First-principles data

thermal ALD of Ir on Ir(211) using Ir(CH$_{2}$CHCH$_{2}$)(CO)$_{3}$ and NH$_{3}$, doses: 10 Pa for 2 s then 100 Pa for 10 s, with 5 s purges
functional: a mean-field microkinetic model on rev-vdW-DF2 (worse than guessing on published processes)
remark: this model missed its lab check; every site acts as a step edge in the model; the precursor already loosens a ligand as it lands; the model has no sink for the precursor's carbon, so any that stays limits growth; no growth of Ir, with solid C favoured; that may be false, as this functional puts deposition too far uphill; a gap in growth may be false, as a full layer can jam in the model
net growth per cycle (GPC) of Ir at 100 °C: 0.078 atoms/nm²
net growth per cycle (GPC) of Ir at 200 °C: 0.13 atoms/nm²